Simulation summary

Compound & Symmetry & System & Method & Remark & Result \\
\hline
bare Co(0001) surface & - & C atom (in C7H10Pt; bonded to H, 2 C and Pt) of reacted Pt(MeCp)Me3 (split into C7H10Pt (on Co) and 2 × CH3 (on Co)), coverage 1.19 per nm² & RPBE ΔSCF on r2SCAN+rVV10 geometries & its lab check passed, but had no case like this; other products may be lower & C 1s BE (vs. E$_{F}$, one-point calibration to experiment) 284.21 eV \\
freestanding (011)-oriented ZrO$_{2}$ thin film 8 cation layers thick, cut from the ferroelectric orthorhombic Pca2_1 phase & - & polar axis c, at -3% biaxial strain, bare, faces named by its polarization as cut & one-shot HSE06 on r2SCAN+rVV10 orbitals and geometries & not checked against measurements & excess energy of the equally strained parent bulk over the zero-strain bulk monoclinic polymorph (P21/c) 129.2 meV per cation \\
a-In–Ga–Zn–O with cation ratio In:Ga:Zn = 1:2:1 & - & O atom (bonded to 1 In and 2 Ga; 3.94 Å from the defect) at an O vacancy (charge +2; the missing O was bonded to 1 Ga and 3 Zn; nearest metals Zn at 2.2 Å, Zn at 2.4 Å, Ga at 2.7 Å, Zn at 2.9 Å and In at 3.5 Å) & r2SCAN meta-GGA & not checked against measurements; a learned potential made the glass; without the cell's charged background, about 0.2 eV higher per unit of positive charge; with the core hole its sign may differ & initial-state contribution to the O 1s binding energy shift from the average over O atoms in the defect-free film -0.01 eV; initial-state ΔBE(O 1s) vs. the same atom without the defect 0.19 eV \\
gaseous SiH2(AsH3) & - & name: (arsine)dihydridosilicon & r2SCAN-D4//ωB97X-D3(BJ) & not checked against measurements & first vertical ionization energy 7.91 eV; adiabatic IE with rearrangement upon ionization 7.07 eV \\
gaseous Zn(Me-amd) & - & name: (N,N'-dimethylacetamidinato)zinc & ωB97X-D3(BJ) & - & zero-point vibrational energy 3.571 eV \\
a-In–Ga–Zn–O with cation ratio In:Ga:Zn = 5:1:3 & - & O atom (bonded to 3 In and 1 Zn; 2.77 Å from the defect) (the highest in coupling of 3 such) at interstitial H (charge -1; as H on metal; nearest metals In at 2.0 Å, In at 2.0 Å, Zn at 2.4 Å, Zn at 2.8 Å and In at 3.6 Å) & r2SCAN meta-GGA & such values missed their lab check; a learned potential made the glass; usually not the lowest form at this charge & ¹⁷O quadrupole coupling constant (C_Q) 2.58 MHz; quadrupolar asymmetry 0.35 \\
interstitial O in amorphous InGaZnO4 (cooled at 3 K/ps) & - & at a site where it rests at charge 0 as a peroxide ion, with O bonded to Ga at 1.92 Å, In at 2.22 Å, and O bonded to Ga at 1.94 Å, In at 2.14 Å & r2SCAN meta-GGA & a learned potential made the glass; not checked against measurements, and a related check on crystals missed; one site in one model & E(0/2-) - E$_{VBM}$ 0.96 eV \\
InGaZnO$_{4}$:Lu (R3m, 11.1% substitution on the In site, [Lu] = 1.4×10²¹ cm⁻³) & - & crystal with Ga and Zn in separate layers, periodic array of neutral dopants, at the undoped r2SCAN lattice, no spin-orbit coupling & r2SCAN meta-GGA & not checked against measurements & number of free charge carriers in the host bands per impurity atom 0.00 \\
monoclinic HfO$_{2}$ & P2$_{1}$/c & As$_{\mathrm{Hf}}$, charge 0, spin 1/2, about C1 symmetry, nucleus: O with 1 As at 1.79 Å and 2 Hf at 2.13 to 2.18 Å, 1.79 Å from the atom with the most spin & r2SCAN on HSE06 geometries & this charge is never the stable one & ¹⁷O quadrupole coupling constant -6.11 MHz; local spin population from Voronoi analysis 0.084 electrons \\
aqueous cleavage of the Si-N bond of Si(NH2)3-NH2 (a cluster model of silicon nitride) by HO2⁻ (keeping its O-O bond) & - & 3 further explicit waters, etchant at 1 mol/L, associative path & PBE0-D3(BJ)/SMD//B3LYP-D4 & this method missed its lab check; ωB97M-V's Si-N barriers are far below those from measured etch rates & effective activation Gibbs energy at 25 °C (maximum rise above the lowest preceding minimum, reactants included) 48.8 kJ/mol; log10(k$_{Eyring}$/s⁻¹) per bond at 25 °C with 1 mol/L etchant 4.2 \\
reaction Al(N(CH3)2)2(CH3O)* → Al(N(CH3)2)2* + CH3O* on Al-terminated Al3Ta(110) & - & - & harmonic transition-state theory on r2SCAN+rVV10//rev-vdW-DF2 & the same calculation in rev-vdW-DF2 missed its lab check on barriers & log10 k$_{f}$(200 °C) in s⁻¹ 5.1; log10 k$_{f}$(300 °C) in s⁻¹ 6.7; log10 k$_{f}$(400 °C) in s⁻¹ 7.8; 300 °C reverse rate constant per site at unit coverages, log10(k/s⁻¹) 10.8; log10 of the fraction of gas-phase collisions with the surface that lead to reaction at 300 °C 0.0 \\
Si(OSiH$_{3}$)$_{3}$–OH + H$_{3}$O⁺(aq) (Si–O acid hydrolysis, SiO$_{2}$ cluster model) & - & 3 further explicit waters, etchant at 1 mol/L, associative path & PBE0-D3(BJ)/SMD//B3LYP-D4 & this method missed its lab check; probably too high, as the hydronium must stay beside the bond & relative Gibbs energy of the pre-reactive complex (25 °C, separated reactants as zero) 31.5 kJ/mol; ΔG(INT) vs. separated reactants (adduct, 25 °C) 74.9 kJ/mol; relative free energy of TS2 at 25 °C (Si-O cleavage, separated reactants taken as zero) 81.4 kJ/mol; free energy of the product complex with respect to the isolated reactants at 25 °C 32.8 kJ/mol \\